Calculated properties

Compound	Functional	Segregation energy per defect [eV]	Grain boundary excess energy [J m-2]	Excess volume per unit area [Å]
3-fold supercell of a Σ3(111) copper boundary whose tight-site atom is replaced by S	PET-MAD (a learned potential)	0.0942	0.112	0.860